Within PBE0-D3(BJ)//ωB97X-D3(BJ), gaseous AlMe2(OiPr) (name: isopropoxodimethylaluminium (DMAI)) (remark: not checked against measurements; the ion is at best metastable) is found to have an adiabatic electron affinity Eea of 0.02 eV and an E(neutral) − E(anion) at the anion's equilibrium geometry of 0.81 eV.

gaseous SeH(SiH3) (name: hydrido(silyl)selenium) was studied in r2SCAN-D4//ωB97X-D3(BJ) (remark: not checked against measurements; the ion is at best metastable), where its adiabatic electron affinity Eea equals -0.09 eV and its E(neutral) − E(anion) at the anion's equilibrium geometry equals 1.40 eV.

gaseous SiEtF2 (name: ethyldifluorosilicon) was studied in CCSD(T)//ωB97X-D3(BJ), where its adiabatic electron affinity Eea equals 1.64 eV.

gaseous CH2SH (name: sulfanylmethyl radical) was studied in r2SCAN-D4//ωB97X-D3(BJ) (remark: this method's mean absolute error is over its lab check's limit), where its adiabatic electron affinity Eea equals 0.40 eV.

gaseous ZrCp(NMe2)2 (name: (cyclopentadienyl)bis(dimethylamido)zirconium) was studied in ωB97M-V//ωB97X-D3(BJ) (remark: not checked against measurements; a ground state's spin is unsure; more diffuse functions might bind the anion more; the ion is at best metastable), where its adiabatic electron affinity Eea equals -0.01 eV and its E(neutral) − E(anion) at the anion's equilibrium geometry equals 0.07 eV.

Within r2SCAN-D4//ωB97X-D3(BJ), gaseous Si(nPr)Cl (name: chloro(propyl)silicon) (remark: this method's mean absolute error is over its lab check's limit) is found to have an adiabatic electron affinity Eea of 1.13 eV.

Within PBE0-D3(BJ)//ωB97X-D3(BJ), gaseous Ru(PH3) (name: (phosphine)ruthenium) (remark: not checked against measurements; a species has a lower, rearranged form; a ground state's spin is unsure) is found to have an adiabatic electron affinity Eea of 0.69 eV.

Within ωB97M-V//ωB97X-D3(BJ), gaseous InCl2(CO) (name: carbonyldichloroindium) (remark: not checked against measurements) is found to have an adiabatic electron affinity Eea of 3.24 eV.